Computed values

Task: estimate the r²SCAN+rVV10 result for a 3-atom cobalt nucleus on the clean AlN(101̄0) surface (lowest flat-lying form).
Answer: closest Co···Co contact within the cluster 2.24 Å, shortest distance to a surface N atom 1.91 Å, total Bader charge of the cluster -0.23 e, sum of the Hirshfeld spin moments of the cluster atoms 5.3 μ_B and E_adh, frozen free-cluster reference (positive = bound) 5.67 eV

Task: estimate the r²SCAN+rVV10 result for a 4-atom Co cluster on bare CoSi2(111), ending in a Si-Co-Si trilayer (lowest heaped or upright form).
Answer: closest Co···Co contact within the cluster 2.26 Å, shortest distance to a surface Si atom 2.24 Å, total Bader charge of the cluster 0.10 e, sum of the Hirshfeld spin moments of the cluster atoms 7.3 μ_B and E_adh, frozen free-cluster reference (positive = bound) 9.10 eV